Simulation summary

We ran DFT (r2SCAN) on Cl substituting for Al at the coincidence interface of Al₃Sc(111) with N-terminated TiN(111) (optimal segregation site, A = 0.87 nm² per solute, coincidence lattice of 1:4 surface meshes, azimuthal rotation 0°, TiN strained by -3.4% and -3.4%) (remark: an idealized interface, with no sites tried inside the TiN) and found that its shortest Cl-Sc distance from the solute is 2.47 Å, its shortest Cl-Al distance from the solute is 2.48 Å, its shortest Cl-N distance from the solute is 2.72 Å, its q_Bader of the Cl solute is -1.03 e and its Voronoi atomic volume of segregated Cl is 15.5 Å^3.
When Cl in place of Al at the Σ11 (113)[1-10] symmetric tilt boundary of an L1_2 Al3Sc bicrystal (most favorable segregation site, 1 solute per 1.11 nm²) is calculated with DFT (r2SCAN), the shortest Cl-Sc distance from the solute is 2.51 Å, the shortest Cl-Al distance from the solute is 3.08 Å, the q_Bader of the Cl solute is -0.93 e and the Voronoi atomic volume of segregated Cl is 19.5 Å^3.